Computed values

With PBE0, we obtain for HfSiO4 (space group P21/c) a computed minimum direct band gap of 5.482 eV.
Calculations on zirconium germanate (space group P21/c, No. 14) with LDA yield a computed minimum direct band gap of 2.533 eV.
With PBEsol, we obtain for Sc2InAlN4 (space group R-3m, No. 166) (+1% uniaxial deformation along [0001]) a computed minimum direct band gap of 1.966 eV.
With HSEsol, we obtain for sodium lanthanum titanate (space group Amm2, No. 38) (lattice parameters set to NaLaHf2O6 values) a computed minimum direct band gap of 4.331 eV.
Calculations on InGaAl4N6 (space group Cm, No. 8) with PBEsol yield a computed minimum direct band gap of 2.411 eV.
With mBJ, we obtain for Ga4PN3 (space group P-43m, No. 215) (at 10 gigapascals) a computed minimum direct band gap of 0.759 eV.
Measurements on GaP (F-43m) find a smallest direct gap of 2.78 eV (298 K, at zone centre). Calculations on gallium phosphide with HSE06@PBE yield a computed minimum direct band gap of 2.413 eV.
With LDA, we obtain for Pb2AlNbO6 (space group Pmm2, No. 25) a computed minimum direct band gap of 1.232 eV.